Computed values

Calculations on a neutral Mg-on-Au antisite (Mg_Au) (3-fold site) in MgAuP (#156) (cell size N_atoms = 24) with r2SCAN yield an average displacement of first-nearest-neighbor atoms away from the defect site of -0.034 Å and a maximum displacement of a host atom from its unrelaxed position of 0.159 Å. Calculations on a neutral Mn-on-Si antisite (Mn_Si) in Mn3Si (#59) (cell size N_atoms = 32) with r2SCAN (remark: doubtful: the cell may not be fully relaxed) yield an average displacement of first-nearest-neighbor atoms away from the defect site of 0.023 Å and a maximum displacement of a host atom from its unrelaxed position of 0.053 Å. Calculations on a neutral Ge monovacancy (V_Ge) (site 3 of 6) in Ge3Si (#2) (cell size N_atoms = 32) with r2SCAN yield an average displacement of first-nearest-neighbor atoms away from the defect site of -0.595 Å and a maximum displacement of a host atom from its unrelaxed position of 2.083 Å. With r2SCAN, we obtain for a neutral Si vacancy in CeMo2CSi2 (P4/mmm) (24-atom cell) an average displacement of first-nearest-neighbor atoms away from the defect site of 0.040 Å and a maximum displacement of a host atom from its unrelaxed position of 0.083 Å. With r2SCAN, we obtain for a neutral Zn monovacancy (V_Zn) in Zn4SSe3 (#215) (cell size N_atoms = 32) an average displacement of first-nearest-neighbor atoms away from the defect site of -0.077 Å and a maximum displacement of a host atom from its unrelaxed position of 0.108 Å. With r2SCAN, we obtain for a neutral Hf-on-Cr antisite (Hf_Cr) (site 1 of 3) in CrHfCN (#156) (cell size N_atoms = 48) an average displacement of first-nearest-neighbor atoms away from the defect site of 0.048 Å and a maximum displacement of a host atom from its unrelaxed position of 0.101 Å. With r2SCAN, we obtain for a neutral Al vacancy (next to 7 Mo and 5 Nb) in Nb5Mo7Pt2Al2 (Pm) (32-atom cell) an average displacement of first-nearest-neighbor atoms away from the defect site of -0.026 Å and a maximum displacement of a host atom from its unrelaxed position of 0.078 Å. With r2SCAN, we obtain for a neutral Ba monovacancy (V_Ba) in BaSrSiO4 (#11) (cell size N_atoms = 28) an average displacement of first-nearest-neighbor atoms away from the defect site of 0.126 Å and a maximum displacement of a host atom from its unrelaxed position of 0.294 Å. Calculations on a neutral In monovacancy (V_In) in Ag9ZnIn2 (#123) (cell size N_atoms = 24) with r2SCAN yield an average displacement of first-nearest-neighbor atoms away from the defect site of -0.045 Å and a maximum displacement of a host atom from its unrelaxed position of 0.073 Å. Calculations on a neutral Cr monovacancy (V_Cr) in W2CrSe4Te2 (#156) (cell size N_atoms = 36) with r2SCAN+rVV10 (remark: doubtful) yield an average displacement of first-nearest-neighbor atoms away from the defect site of 0.129 Å and a maximum displacement of a host atom from its unrelaxed position of 0.250 Å. With HSE06, we obtain for a neutral O monovacancy (V_O) (site 4 of 4) in LaYSc2O6 (#31) (cell size N_atoms = 40) an average displacement of first-nearest-neighbor atoms away from the defect site of 0.042 Å and a maximum displacement of a host atom from its unrelaxed position of 0.068 Å. With r2SCAN, we obtain for a neutral Pd-on-Al antisite (Pd_Al) in Pd4In3Al (#146) (cell size N_atoms = 32) an average displacement of first-nearest-neighbor atoms away from the defect site of 0.044 Å and a maximum displacement of a host atom from its unrelaxed position of 0.238 Å. Calculations on a neutral Pb vacancy in PbSeO4 (P21/c) (24-atom cell) with HSE06 yield an average displacement of first-nearest-neighbor atoms away from the defect site of 0.183 Å and a maximum displacement of a host atom from its unrelaxed position of 0.789 Å. With PBEsol, we obtain for a neutral Gd-on-Fe antisite (Gd_Fe) in GdFe2B2 (#139) (cell size N_atoms = 25) an average displacement of first-nearest-neighbor atoms away from the defect site of 0.375 Å and a maximum displacement of a host atom from its unrelaxed position of 0.749 Å. With r2SCAN, we obtain for a neutral Al-on-Nb antisite (Al_Nb) in NbNiCuAl (#216) (cell size N_atoms = 32) an average displacement of first-nearest-neighbor atoms away from the defect site of -0.106 Å and a maximum displacement of a host atom from its unrelaxed position of 0.206 Å. Calculations on a neutral Ir monovacancy (V_Ir) in IrPd7 (#225) (cell size N_atoms = 32) with r2SCAN yield an average displacement of first-nearest-neighbor atoms away from the defect site of 0.006 Å and a maximum displacement of a host atom from its unrelaxed position of 0.006 Å. With PBEsol, we obtain for a neutral Ni vacancy (site 3 of 3) in Mn4FeNi5 (C2/m) (30-atom cell) an average displacement of first-nearest-neighbor atoms away from the defect site of -0.021 Å and a maximum displacement of a host atom from its unrelaxed position of 0.120 Å. With r2SCAN, we obtain for a neutral Ga monovacancy (V_Ga) (site 3 of 3) in Ga3BN2As2 (#8) (cell size N_atoms = 32) (remark: doubtful: the result may have an error that comes from the set-up or the analysis) an average displacement of first-nearest-neighbor atoms away from the defect site of 0.381 Å. With r2SCAN, we obtain for a neutral Sr monovacancy (V_Sr) in Sr2Rh3AgSb4 (#115) (cell size N_atoms = 30) an average displacement of first-nearest-neighbor atoms away from the defect site of -0.015 Å and a maximum displacement of a host atom from its unrelaxed position of 0.066 Å. With r2SCAN, we obtain for a neutral Hf monovacancy (V_Hf) in HfAlC2 (#123) (cell size N_atoms = 32) an average displacement of first-nearest-neighbor atoms away from the defect site of 0.087 Å and a maximum displacement of a host atom from its unrelaxed position of 0.096 Å. Calculations on a neutral Te-on-Bi antisite in Y4BiTe3 (Cmmm) (32-atom cell) with r2SCAN yield an average displacement of first-nearest-neighbor atoms away from the defect site of 0.003 Å and a maximum displacement of a host atom from its unrelaxed position of 0.022 Å. Calculations on a neutral Sr monovacancy (V_Sr) in Sr3Pt4Zn4 (#121) (cell size N_atoms = 33) with PBEsol yield an average displacement of first-nearest-neighbor atoms away from the defect site of -0.050 Å and a maximum displacement of a host atom from its unrelaxed position of 0.185 Å. With HSE06, we obtain for a neutral Se-on-S antisite (site 1 of 3) in Zn6S5Se (C2) (36-atom cell) an average displacement of first-nearest-neighbor atoms away from the defect site of 0.087 Å and a maximum displacement of a host atom from its unrelaxed position of 0.088 Å. Calculations on a neutral Sb monovacancy (V_Sb) in In2GaAsSb2 (#119) (cell size N_atoms = 30) with r2SCAN yield an average displacement of first-nearest-neighbor atoms away from the defect site of -0.018 Å and a maximum displacement of a host atom from its unrelaxed position of 0.690 Å.